{"formula": "Ca₂CrI₆ (calcium chromium iodide)", "sg": "P-31m", "case": "at a pressure of 1 GPa", "xc": "rev-vdW-DF2", "density of states within about 0.2 eV of the Fermi energy [states/eV per atom]": 0.506, "electron spin polarization in an energy window around E_F [%]": 100, "largest atomic spin magnetic moment [μB]": 3.649}
{"formula": "Mo₃Se₄ (molybdenum selenide)", "sg": "R-3m", "case": "in the Bi₃Se₄ lattice", "xc": "optB86b-vdW", "density of states within about 0.2 eV of the Fermi energy [states/eV per atom]": 0.809}
{"formula": "Ca-Mg-Co compound CaMgCo₄", "sg": "F-43m", "case": "+1.5% axial strain along [001] at fixed cross-section", "xc": "PBEsol+DMFT", "max. long-lived d moment (PM state) [μB]": 0.729, "largest instantaneous d-electron local moment [μB]": 1.528, "m*/m_band": 2.470}
{"formula": "Ni-Ag-Cu-In compound NiAg₂CuIn₂", "sg": "P3m1", "case": "biaxially strained by -4.5% in the (0001) plane", "xc": "MACE-MPA-0 (machine-learned potential)", "E(ε) − E(0) [meV/atom]": 35.38, "average in-plane stress (tensile positive) [GPa]": -6.763}